monoclinic NbPd [C2/m] by PBEsol -> min. optical phonon freq. at Γ (imag. as negative) 111.7 cm^-1